Computed values

crystal  space group  case  functional  remark  ΔE_sub [eV]
Rh7Pt  Fm-3m  Ag substituting for Pt, 1 in 4  DFT-r2SCAN  -  1.27
Nb3Ru  Fm-3m  Hf substituting for Nb (next to 8 Nb), 1 in 24  PET-OMat-S (machine-learned potential)  -  0.48
Ga4P3As  Cmc21, No. 36  Si atom occupying an As lattice site, sublattice concentration 1/4  GAM  doubtful: it includes the strain energy of another functional's geometry  1.59
Na2Ca2C3O9  Amm2, No. 38  B atom occupying a C lattice site (site 1 of 2), sublattice concentration 1/6  DFT-r2SCAN  -  -0.39
CaNbIr2Al  I-4m2, No. 119  Sn atom occupying an Al lattice site, sublattice concentration 1/5  OFR2  doubtful: it includes the strain energy of another functional's geometry  0.96
Pd5Zn6  C2/m, No. 12  Ni atom occupying a Pd lattice site (site 3 of 3), sublattice concentration 1/15  MACE-MPA-0 (machine-learned potential)  -  0.78
Pd3In7  Im-3m  Pt substituting for Pd, 1 in 12  DFT-r2SCAN  -  -0.25
Sc5Si3  P63/mcm, No. 193  Hf atom occupying a Sc lattice site (8-fold site), sublattice concentration 1/30  PET-MAD-S 1.6 (machine-learned potential)  -  0.27
Pd2Bi  P-62m, No. 189  Ag atom occupying a Pd lattice site (13-fold site), sublattice concentration 1/18  optB88-vdW  doubtful: it includes the strain energy of another functional's geometry  0.25
MgZrRuRh  P4mm, No. 99  Li atom occupying a Mg lattice site, sublattice concentration 1/8  r2SCAN+rVV10  doubtful: it includes the strain energy of another functional's geometry  1.11
Sc2S  P63mc, No. 186  Cl atom occupying a S lattice site, sublattice concentration 1/8  WC  doubtful: it includes the strain energy of another functional's geometry  1.24
Zr2Si  I4/mcm, No. 140  vanadium atom occupying a Zr lattice site, sublattice concentration 1/16  PET-MAD-S 1.6 (machine-learned potential)  -  1.15
Ta6GaSb  Pm-3, No. 200  Mo atom occupying a Ta lattice site, sublattice concentration 1/24  DFT-r2SCAN  -  -0.18
Cu2ZnSnS4  I-4, No. 82  P atom occupying a Zn lattice site, sublattice concentration 1/4  DFT-r2SCAN  -  3.78
gurimite (Ba3V2O8)  -  As atom occupying an O lattice site (5-fold site), sublattice concentration 1/16  AM05  doubtful: it includes the strain energy of another functional's geometry  6.86
Ag3NO3Se  R3c, No. 161  Co atom occupying an Ag lattice site, sublattice concentration 1/12  r2SCAN+rVV10  -  0.13
In8Te3Se3S2  Pm, No. 6  Ga atom occupying an In lattice site (site 7 of 8), sublattice concentration 1/16  r2SCAN+D3(BJ)  -  0.21
Cu2Ga2SeTe3  C2, No. 5  Pb atom occupying a Ga lattice site, sublattice concentration 1/8  PBEsol+D3(BJ)  doubtful: it includes the strain energy of another functional's geometry  1.31
HfTiNi2Cu2In2  P-4m2, No. 115  Tl atom occupying an In lattice site (site 1 of 2), sublattice concentration 1/8  DFT-PBEsol  -  0.80
Rh2CuGe  Fm-3m, No. 225  Ir atom occupying a Rh lattice site, sublattice concentration 1/16  vdW-DF3-opt2  -  0.56
Rh5PdSe8  F222, No. 22  Te atom occupying a Se lattice site (next to 1 Pd and 3 Rh), sublattice concentration 1/16  SevenNet-0 (machine-learned potential)  -  0.10
CaZrSi2O7  C2  Sb substituting for Si, 1 in 6  AM05  doubtful: it includes the strain energy of another functional's geometry  6.33
Nb3V8Al  P3m1, No. 156  W atom occupying a vanadium lattice site (site 2 of 4), sublattice concentration 1/24  DFT-r2SCAN  -  0.06
Ca2Ir4InGe3  C222, No. 21  Co atom occupying an Ir lattice site (site 1 of 3), sublattice concentration 1/12  DFT-HSE06  -  1.45